Computed values

When AlCuLa [P-62m] is calculated with PBEsol, the room-temperature resistivity is 94.7 μΩ-cm.

We ran rVV10 on FLiO3Se [C2/m] and found that its electron effective mass is 0.80 mₑ.

When Al3Ga2InN6 [Cm] (+3% biaxial strain parallel to (001)) is calculated with PBEsol, the lowest zone-center optical phonon frequency (negative if imaginary) is 139.0 cm-1, the direction-averaged optical dielectric constant is 5.653 and the orientationally averaged refractive index in the long-wavelength limit is 2.377.

When CdCoMg2Zn2 [C2/m] is calculated with r2SCAN, the crystal density is 5.823 g cm⁻³, the mean nearest-neighbour (NN) spacing is 2.704 Å, the length of lattice vector a is 8.889 Å, the lattice parameter b is 5.110 Å, the unit-cell parameter c is 5.294 Å and the lattice angle β of the conventional cell is 123.7 deg.